Simulation summary

[LAK on r2SCAN geometries] amorphous In-Zn oxide (In:Zn = 2:1), O atom (bonded to 4 In; 3.15 Å from the defect) at interstitial H (charge -1; as H on metal; nearest metals In at 1.8 Å, In at 2.0 Å, Zn at 2.9 Å, Zn at 3.1 Å and In at 3.4 Å) (remark: such values missed their lab check; a learned potential made the glass; usually not the lowest form at this charge): ¹⁷O quadrupole coupling constant (C_Q) = 1.47 MHz
[PBEsol on HSE06 geometries] amorphous HfO2 on amorphous In2O3, O vacancy (charge +2; 1.3 Å into the amorphous In2O3 from the interface; nearest its centre are In at 2.1 Å, O at 2.1 Å and O at 2.3 Å) in a stack (remark: atoms' shifts narrowly missed their lab check; one small model of the interface; includes a wider rearrangement of the stack): defect-induced initial-state In 3d core-level shift for one atom 2.1 Å from the defect center = 0.51 eV, defect-induced initial-state O 1s core-level shift for one atom 2.1 Å from the defect center = 1.13 eV, defect-induced initial-state O 1s core-level shift for one atom 2.3 Å from the defect center = 0.53 eV, defect-induced initial-state Hf 4f core-level shift for one atom 2.4 Å from the defect center = 0.03 eV, defect-induced initial-state In 3d core-level shift for one atom 2.5 Å from the defect center = 0.65 eV, defect-induced initial-state O 1s core-level shift for one atom 2.5 Å from the defect center = 0.36 eV
[PBEsol ΔSCF on r2SCAN+rVV10 geometries] bare β-Si3N4(0001), surface Si atom (bonded to 4 N; 0.3 Å below the adsorbate-free surface's top heavy atom) beside reacted MoF6 (split into F3Mo (on N) and 3 × F (on Si)), coverage 0.67 per nm² (remark: its lab check passed, but had no case like this; the surface is metastable, as it has a lower form; other products may be lower): BE(Si 2p3/2) relative to E_vac of the surface prior to adsorption (single-line experimental calibration) = 107.29 eV, Si 2p3/2 chemical shift referenced to the substrate's own Si 2p3/2 line = 0.57 eV
[r2SCAN+rVV10 with HSE06 band edges + a hydrogenic model with r2SCAN's band mass] triclinic Ge4SeS3 in P-1, No. 2, germanium-site yttrium (Y_Ge), ordered alloy, Wyckoff position 2i, coordinated by 3 S at an average distance of 2.44 Å (remark: this method missed its lab check): transition level ε(0/+1) measured from the VBM = 1.59 eV, transition level ε(0/+1) measured down from the CBM = 0.03 eV
[r2SCAN+rVV10] amorphous Y2Si2O7 network, one Ar atom, at one cell's bottleneck, in a ring of 3 Y, 2 Si and 5 O atoms, centred 1.37 Å from the nearest atom of the undisturbed glass, closest contact Ar to O 2.49 Å (remark: a learned potential made the glass; bonds of the glass change): length of the diffusive jump over the energy barrier = 5.7 Å, max. net displacement of a matrix atom in the diffusion jump = 1.0 Å, activation energy for that single hop out of the shallower well (coarser computational settings) = 0.76 eV, diffusion barrier of that individual hop from its more stable site, with coarser settings = 2.51 eV
[r2SCAN+rVV10] SiH3(NMe2) adsorbed on 4H-SiC(000-1), with one H on each top C atom, molecular adsorption, coverage 1.02 nm⁻²: surface deformation energy = 0.00 eV, molecular deformation energy on adsorption = 0.00 eV, interaction energy of adsorbate and substrate frozen in their adsorbed geometries = -0.39 eV, ΔEc,nl on adsorption (nonlocal dispersion term) = -0.29 eV
[r2SCAN+rVV10] Hf0.5Zr0.5O2 in the polar orthorhombic phase (space group Pca2_1, No. 29) with uncompensated V_O on 1.56% of O sites, on a (001) polar-phase template at 0% epitaxial strain, in its own energetically favored orientation, one Hf16Zr16O63 quasirandom configuration: effective CN of Hf = 6.8, average bond length lav of Hf = 2.133 Å, effective CN of Zr = 6.5, average bond length lav of Zr = 2.143 Å, effective CN of O = 3.4, average bond length lav of O = 2.136 Å
[DFT-PBEsol] hydroxylated α-Al2O3(0001) with a bridging OH density of 15.3 nm⁻², band of the antisymmetric Si-O stretch of O bonded to two Al and Si (mixed with the rock of CH3 bonded to Si; one mode per cell) at the reacting site after the step O-H* + O-SiMe2(NMe2)* → (O)2SiMe2* + HNMe2 (earlier: SiMe2(NMe2)2 binds at O-H and loses NMe2 as HNMe2), 1.4 nm² per periodic cell (remark: the product may have lower forms): avg. bond length (stretching bonds) = 1.675 Å
[LAK + Landauer transport] Sn at the Σ5 (310)[001] symmetric tilt grain boundary in bcc W, substituting for W, 6.3 solute atoms per nm² (remark: the same calculation in r2SCAN missed its lab check on pure metals' clean boundaries; the solute changed the boundary's structure; may not be converged): impurity-induced excess boundary resistance (resistance × area) = 2.24 fΩ m², resistance–area product (RA) = 3.52 fΩ m², mean reflection coefficient for electrons = 73.0 %, area-normalized Landauer conductance = 0.2070 ×10¹⁵ S/m²
[HSE06 (partly with r2SCAN force constants) + T-matrix] gallium mononitride, gallium-site antimony (Sb_Ga), defect charge of +2 (remark: not checked against measurements; the defect's scattering is probably a little low; a charged defect's resonance can depend on the cell's size): lowest phonon resonance frequency (sharp or broad resonance) in the scattering phase shifts = 4.3 THz
[rev-vdW-DF2] adlayer of CuCp on Al/Cu-terminated θ-CuAl2(101), slab cell with a surface area of 1.41 nm² (remark: at best metastable in rev-vdW-DF2): Φ at 2.8 adsorbates per nm² = 4.04 eV, average QTAIM (Bader) charge per adsorbate at 2.8 nm⁻² = -1.40 e
[DFT-HSE06] MgZn7Se8 in F-43m, Ge on Se's site, an ordered alloy, on the 16e site with 4 Zn neighbours at a mean 2.47 Å (remark: the host's gap may be too narrow): transition level ε(+2/+4) measured from the VBM = 0.40 eV, transition level ε(+2/+4) measured down from the CBM = 2.10 eV, transition level ε(-1/0) measured from the VBM = 1.39 eV, transition level ε(-1/0) measured down from the CBM = 1.11 eV, transition level ε(-2/-1) measured from the VBM = 2.16 eV, transition level ε(-2/-1) measured down from the CBM = 0.34 eV
[ωB97M-V/SMD//B3LYP-D4] silicon oxidation by aqueous Br2 in the cluster approximation (Si-Si bond of Si(SiH3)(OH)2-SiH3), microsolvated by 3 additional waters, 1 mol/L etchant, concerted oxidation (remark: this method missed its lab check; the change with temperature is unreliable): overall free-energy barrier ΔG‡ (80 °C, largest climb from the reactants or any earlier minimum) = 81.7 kJ/mol, log10 of the Eyring rate constant per bond (s⁻¹) at 80 °C and 1 M etchant = 0.8
[r2SCAN+rVV10//rev-vdW-DF2] the reaction HCOOH* → CHOH* + O* on Mo(110) precovered with 1.8 CH2CHCHCH2 per nm², 1.12 nm² cell (remark: not checked against measurements; the layer has a lower arrangement that the search missed): surface reaction energy ΔE, each adsorbate in its own cell = -1.37 eV
[r2SCAN+rVV10] Zn and Zr co-doped wurtzite GaN (8.33% and 8.33% of cation sites, respectively), (0001) epitaxial film, biaxial strain of -2%, alloy modelled by one Ga40Zn4Zr4N48 SQS, spatially uniform P reversal passing through hexagonal BN-like layers (remark: this method missed its lab check; real films switch at far lower fields): intrinsic coercive field for forward switching, from the steepest slope of the energy path = 44.3 MV/cm, intrinsic switching field from the maximum slope of the energy path, backward = 43.1 MV/cm
[rev-vdW-DF2] SiH3OCH(CH3)2 on Si/Ti-terminated Ti5Si3(0001) (remark: this method missed its lab check on binding energies; the program warned about an electronic state): harmonic ΔG_ads at 200 °C, 10 Pa = -1.53 eV, harmonic ΔG_ads at 300 °C, 10 Pa = -1.23 eV, harmonic ΔG_ads at 400 °C, 10 Pa = -0.93 eV